First-principles data

formula & space group & functional & result \\
\hline
monoclinic In$_3$Te$_2$Se$_2$ & C2/m & r²SCAN+rVV10 & electrons per atom (filled shells, In 5s) 1.2; band centre from the Fermi level (filled shells, In 5s) -5.62 eV; electrons per atom (filled shells, In 5p) 1.6; electrons per atom (filled shells, Te 5s) 1.7; band centre from the Fermi level (filled shells, Te 5s) -11.15 eV; electrons per atom (filled shells, Te 5p) 4.3 \\
phoenicochroite (Pb$_2$CrO$_5$) & - & r²SCAN & electrons per atom (filled shells, O 2p) 4.7; band centre from the valence band top (filled shells, O 2p) -2.77 eV \\
monoclinic ZrP$_2$O$_7$ & P2$_1$/c & r²SCAN & electrons per atom (filled shells, Zr 4d) 1.7; band centre from the valence band top (filled shells, Zr 4d) -3.91 eV; electrons per atom (filled shells, P 3p) 1.0; band centre from the valence band top (filled shells, P 3p) -5.21 eV; electrons per atom (filled shells, O 2p) 5.0; band centre from the valence band top (filled shells, O 2p) -2.76 eV \\
trigonal MgSiTeO$_6$ & P$\bar{3}$1c & r²SCAN & electrons per atom (filled shells, O 2p) 5.1; band centre from the valence band top (filled shells, O 2p) -2.63 eV \\